Simulation summary

Calculations on initially bare Al(110), after adsorbing 17.8 Br per nm² (0.90 nm² cell) with rev-vdW-DF2//r2SCAN+rVV10 (remark: a rebuilt layer, which a real surface needn't reach; r2SCAN+rVV10 missed its lab check on level shifts) yield a surface work function of 5.55 eV and a work function change relative to the unmodified surface of 1.29 eV.